First-principles data

According to r2SCAN molecular dynamics, the recoil ejection of CuBr from the surface of initially bare Cu(111), then modified (added Br: 4.6 per nm²) (kick along the outward normal to the group CuBr as a whole with ligands that it shared with its neighbours, which has 9 Cu-Cu and 2 Br-Cu bonds to the surface and whose Cu lies 2.02 Å below the highest atom, 0.66 nm² cell at 0 K, one trajectory after a recoil of 5.127 eV) has a magnetic moment summed over the atomic spheres of the CuBr at 234.66 fs of 0.00 Bohr magnetons and a magnetic moment summed over the atomic spheres of the CuBr at 342.28 fs of 0.00 Bohr magnetons.